First-principles data

crystal & space group & case & theory & ratio of the best axis's power factor to that of a mix of grains, with electrons \\
\hline
SnS2 (stannic sulfide) & #166 & temperature: 600, doping: 20 & r²SCAN & 1.21 \\